Calculated properties

cubic Dy3HgC in Pm-3m by r2SCAN+rVV10 -> density 10.14 g/cm³, states at Fermi level 0.83 per eV per atom
hexagonal BN in P63/mmc by r2SCAN+rVV10 -> density 2.17 g/cm³, energy above competing phases 14 meV/atom, cohesive energy 6.94 eV/atom; vs experiment: density = 2.28 g/cm³ (hexagonal), cohesive energy = 6.6 eV per atom (hexagonal)
hexagonal UNpTi in P-6m2 by r²SCAN -> density 16.07 g/cm³, cohesive energy 4.85 eV/atom, states at Fermi level 1.016 per eV per atom
tetragonal LuUCN in P4/mmm by r²SCAN -> density 12.59 g/cm³, energy above competing phases 28 meV/atom, cohesive energy 6.68 eV/atom, states at Fermi level 0.49 per eV per atom
tetragonal CoNi2Be5 in P4/mmm by r²SCAN -> density 5.45 g/cm³, energy above competing phases 19 meV/atom, cohesive energy 4.45 eV/atom, states at Fermi level 0.28 per eV per atom
NaLu3Ni2Ge6 in P6/mmm by r²SCAN -> density 7.99 g/cm³, energy above competing phases 61 meV/atom, cohesive energy 4.45 eV/atom, states at Fermi level 0.33 per eV per atom
orthorhombic Ti3Co2PdSb3 in Imm2 by r²SCAN -> density 7.63 g/cm³, energy above competing phases 48 meV/atom, cohesive energy 4.52 eV/atom, states at Fermi level 0.66 per eV per atom
orthorhombic InOBr in Pmmn by r2SCAN+rVV10 -> density 5.49 g/cm³, energy above competing phases -2 meV/atom, cohesive energy 3.84 eV/atom
tetragonal RbAgO in I4/mmm by r²SCAN -> density 4.75 g/cm³, energy above competing phases -71 meV/atom, cohesive energy 3.01 eV/atom
cubic TiB12 in Fm-3m by GGA-PBE -> density 2.97 g/cm³, energy above competing phases 149 meV/atom, cohesive energy 6.27 eV/atom, states at Fermi level 0.14 per eV per atom
cubic Cs2PbNiF6 in Fm-3m by r2SCAN+U -> density 5.97 g/cm³
Fe2CoPt in P4/mmm by r²SCAN -> density 11.76 g/cm³, cohesive energy 5.14 eV/atom, states at Fermi level 0.676 per eV per atom
PbIF in R-3m by r2SCAN+rVV10 -> density 6.79 g/cm³, energy above competing phases 78 meV/atom, cohesive energy 3.42 eV/atom
monoclinic Fe2GeN3 in Cc by r²SCAN -> density 5.58 g/cm³, energy above competing phases 28 meV/atom, cohesive energy 4.71 eV/atom
tetragonal NiGaSiH in I4/mmm by r²SCAN -> density 5.76 g/cm³, energy above competing phases 302 meV/atom, cohesive energy 3.60 eV/atom, states at Fermi level 0.26 per eV per atom
tetragonal MgWTcO6 in P-421m by r2SCAN+U -> density 6.74 g/cm³, energy above competing phases 36 meV/atom